crystal; case; theory; remark; result
amorphous InGaZnO4 of low density (5.53 g/cm³); "O atom (of a hydroxyl; neighbours Ga at 1.98 Å (which has 5 O), Zn at 2.04 Å (5 O), Ga at 2.26 Å (5 O); H at 0.967 Å; 0.97 Å from the defect) at interstitial H (charge +1; as a hydroxyl; nearest metals Zn at 2.4 Å, Ga at 2.6 Å, Ga at 2.6 Å, In at 3.1 Å and Zn at 3.2 Å), 1 eV broadening, energy scale calibrated to ZnO's measured peak"; r²SCAN with half a core hole; "such values missed their lab check; a learned potential made the glass"; "onset energy of the oxygen K-edge NEXAFS spectrum at the 0.25 Mb level 534.21 eV; centroid energy of the O K-edge absorption spectrum between 528 and 548 eV 540.26 eV; O K-edge XAS peak position (1st of 4 peaks) 537.2 eV; hν at the 2nd of 4 O K-edge absorption maxima 539.7 eV; E_peak (O K-edge absorption, peak 3 of 4) 541.5 eV; energy of the 4th of 4 peaks in the oxygen K-edge X-ray absorption spectrum 546.9 eV"
a-InGaZnO (In:Ga:Zn = 4:2:3); O atom (of those within 4 Å) whose 1s level changes most at an O vacancy (charge 0); LAK with a full core hole on r²SCAN geometries; "such values missed their lab check; a learned potential made the glass; some sites may ionize in a larger cell; some sites include a lasting rearrangement of the glass"; "O K-edge XAS onset energy averaged over 15 sites (at a cross section of 0.25 Mb, broadened by 1 eV, aligned to the experimental ZnO peak) 531.38 eV; O K-edge XANES onset energy (minimum across 15 sites, 0.25 Mb cross-section criterion, 1 eV broadening, energy scale aligned with the measured ZnO peak) 530.77 eV; onset energy E_onset of the O K absorption edge at 0.25 Mb (largest of 15 site values, 1 eV broadening, calibrated against the measured ZnO peak) 532.40 eV; SD (1σ) of the O K-edge XANES onset energy over 15 sites 0.44 eV; intensity-weighted mean energy of O K-edge absorption in the 528–548 eV range, averaged over 15 sites, with spectra broadened by 1 eV and calibrated to the measured peak of ZnO 538.43 eV; normalized first moment of the O K-edge XAS over 528–548 eV (1 eV broadening, energy axis aligned to the experimental ZnO peak, lowest of 15 sites) 537.99 eV"